Computed values

## RbScGaF<sub>7</sub> in Amm2
DFT-PBEsol results
remark: doubtful
m<sub>h</sub>* (harmonic average over directions): 6.853 m_0

## LaAuO in R-3m
DFT-PBEsol results
m<sub>h</sub>* (harmonic average over directions): 0.986 m_0
Hill-averaged shear modulus G<sub>H</sub>: 31.24 GPa
VRH-averaged elastic modulus E: 84.19 GPa
elastic modulus C<sub>11</sub>: 134.1 GPa
elastic modulus C<sub>12</sub>: 77.30 GPa

## ZrSn<sub>4</sub>S<sub>10</sub> in C2/m, freestanding sheet, number of layers: 2
r²SCAN+D3(BJ)-ATM results
m<sub>h</sub>* (harmonic average over directions): 0.406 m_0

## Ba2PI in R-3m
DFT-HSE06 results
remark: doubtful
m<sub>h</sub>* (harmonic average over directions): 1.514 m_0

## Sr<sub>2</sub>ZnPAs in P2<sub>1</sub>/m
DFT-r2SCAN results
m<sub>h</sub>* (harmonic average over directions): 0.221 m_0

## BaPbCl<sub>4</sub> in P4/mmm
DFT-PBEsol results
m<sub>h</sub>* (harmonic average over directions): 1.415 m_0
Hill-averaged shear modulus G<sub>H</sub>: 12.28 GPa
VRH-averaged elastic modulus E: 33.29 GPa
elastic modulus C<sub>11</sub>: 55.20 GPa
elastic modulus C<sub>12</sub>: 34.35 GPa

## CaBiBS<sub>4</sub> in C2/m
TASK results
remark: doubtful
m<sub>h</sub>* (harmonic average over directions): 0.655 m_0

## Fr<sub>3</sub>CsCuBr<sub>3</sub> in Amm2
DFT-PBEsol results
m<sub>h</sub>* (harmonic average over directions): 1.560 m_0
Hill-averaged shear modulus G<sub>H</sub>: 4.96 GPa
VRH-averaged elastic modulus E: 12.92 GPa
highest phonon frequency at q = 0 for the cell used in the calculation: 80.69 cm⁻¹
formation energy referenced to the Cmmm phases of Fr<sub>4</sub>CuBr<sub>3</sub> and Cs<sub>4</sub>CuBr<sub>3</sub>: 1.051 meV atom⁻¹
isotropic Poisson ratio (VRH): 0.301

## Tl<sub>4</sub>C<sub>2</sub>SeS<sub>5</sub> in C2
mBEEF results
remark: doubtful
m<sub>h</sub>* (harmonic average over directions): 1.477 m_0

## ScAsS4 in I-4
MVS results
m<sub>h</sub>* (harmonic average over directions): 1.986 m_0

## Hf3S5Se in Cm
HSE06+D3 results
m<sub>h</sub>* (harmonic average over directions): 0.343 m_0

## InRhF<sub>6</sub> in C2/m
HSE12 results
remark: doubtful
m<sub>h</sub>* (harmonic average over directions): 7.705 m_0

## SrNiH<sub>6</sub> in R-3m
DFT-r2SCAN results
m<sub>h</sub>* (harmonic average over directions): 0.536 m_0

## La<sub>3</sub>YO<sub>6</sub> in Cm
MS-PBEl results
remark: doubtful
m<sub>h</sub>* (harmonic average over directions): 2.290 m_0

## KBaSb in F-43m
LAK results
remark: doubtful
m<sub>h</sub>* (harmonic average over directions): 1.182 m_0

## CsTaAsPO<sub>8</sub> in Cm
DFT-HSE06 results
remark: doubtful: two programs disagree under PBEsol
m<sub>h</sub>* (harmonic average over directions): 4.277 m_0

## tetragonal Cs2HgSnTe4 in I-42m
DFT (LDA) results
m<sub>h</sub>* (harmonic average over directions): 0.491 m_0

## SbAs<sub>3</sub>N<sub>4</sub>O<sub>4</sub> in P1
mBJ results
m<sub>h</sub>* (harmonic average over directions): 2.946 m_0

## SrCaZn<sub>2</sub>Cl<sub>8</sub> in I-4
DFT-PBEsol results
remark: doubtful
m<sub>h</sub>* (harmonic average over directions): 1.497 m_0

## K<sub>3</sub>RbCd<sub>2</sub>Cl<sub>4</sub>Br<sub>4</sub> in Amm2
MS1 results
remark: doubtful
m<sub>h</sub>* (harmonic average over directions): 1.820 m_0

## rhombohedral CrCl3 in R-3, sheet, 1 layer
DFT-r2SCAN results
m<sub>h</sub>* (harmonic average over directions): 3.021 m_0
maximum spin magnetic moment on a single atom: 2.956 μ_B

## Cu2MoSe4 in I-42m, sheet, 3 layers
r²SCAN+rVV10 results
m<sub>h</sub>* (harmonic average over directions): 0.612 m_0

## BaZnSe<sub>2</sub> in Pnma
DFT-PBEsol results
remark: doubtful
m<sub>h</sub>* (harmonic average over directions): 0.615 m_0

## chalcopyrite CdSiSb<sub>2</sub>
DFT-PBEsol results
remark: doubtful: the gap is so narrow that the bands may be inverted
m<sub>h</sub>* (harmonic average over directions): 0.042 m_0